{"compound": "MgCl2", "space_group": "Pnma", "method": "HSE", "calculated band-gap energy [eV]": 6.70, "experimental value": "MgCl2 (R-3m): band gap = 9.2 eV"}
{"compound": "MgSiSe3", "space_group": "P21", "method": "r2SCAN+rVV10", "ρ_calc [g cm⁻³]": 3.66, "atomisation energy per atom [eV atom⁻¹]": 3.79}
{"compound": "CsAu3Te2", "space_group": "R3m", "method": "HSE", "net magnetic moment μ [μB/atom]": 0.00}
{"compound": "CoGe(BO3)2", "space_group": "R-3", "method": "PBE+U", "position of the strongest infrared absorption line [1/cm]": 1206, "integrated intensity of the strongest infrared band [km/mol per formula unit]": 5317, "volume-normalized sum of all IR mode intensities [km/mol per Å³]": 94.30, "fraction of the total IR intensity in the strongest line [%]": 62, "highest zone-centre vibrational wavenumber excluding the longitudinal-optical (LO) shift [1/cm]": 1206}
{"compound": "CaEu(CO3)2", "space_group": "R-3", "method": "r²SCAN", "remark": "the magnetic order is undecided", "maximum local magnetic moment [μB]": 6.78, "spontaneous magnetization [T]": 0.62, "FM stabilisation energy against the most favourable competing order [meV per magnetic atom]": 0.0}
{"compound": "LiCa2Ir3", "space_group": "P63/mmc", "method": "r²SCAN", "remark": "the magnetic order is undecided", "net magnetic moment μ [μB/atom]": 0.22}
{"compound": "KPt3CuAg", "space_group": "P6/mmm", "method": "r²SCAN", "net magnetic moment μ [μB/atom]": 0.00}
{"compound": "CsBiTe2", "space_group": "P63/mmc", "method": "r2SCAN+rVV10", "bulk modulus B_0 [GPa]": 29}
{"compound": "TlTaS3", "space_group": "P63mc", "method": "r2SCAN+rVV10", "ρ_calc [g cm⁻³]": 6.54, "atomisation energy per atom [eV atom⁻¹]": 4.87, "D(E_F) [per eV per atom]": 0.03}
{"compound": "RbZnP3O9", "space_group": "R3", "method": "DD-r2SCANH with spin-orbit coupling", "calculated band-gap energy [eV]": 9.55}
{"compound": "Y12Ni2Cu2Zn3", "space_group": "Immm", "method": "r2SCAN+rVV10", "ρ_calc [g cm⁻³]": 5.34, "formation energy with respect to competing phases [meV atom⁻¹]": 52, "atomisation energy per atom [eV atom⁻¹]": 4.17, "D(E_F) [per eV per atom]": 0.58}
{"compound": "K3FeO4 (potassium ferrate(V))", "space_group": "P21/m", "method": "r²SCAN", "calculated band-gap energy [eV]": 0.87}
{"compound": "Li2SrCaH6", "space_group": "R32", "method": "r2SCAN+rVV10", "ρ_calc [g cm⁻³]": 2.39, "formation energy with respect to competing phases [meV atom⁻¹]": 20, "atomisation energy per atom [eV atom⁻¹]": 2.74}
{"compound": "Na2NiSe2", "space_group": "C2/m", "method": "r2SCAN+rVV10", "volume per atom [Å³ per atom]": 22.0}
{"compound": "α-manganous sulfide", "space_group": "Fm-3m", "method": "r²SCAN", "bulk modulus (K) [GPa]": 84, "G [GPa]": 48, "Young's modulus of elasticity [GPa]": 120, "experimental value": "bulk modulus = 81 GPa (alabandite, XRD under pressure)"}
{"compound": "Heusler Co2TiSn", "space_group": "Fm-3m", "method": "GGA-PBE", "net magnetic moment μ [μB/atom]": 0.50, "experimental value": "saturation moment per atom = 0.472 μB (Heusler, L2_1)"}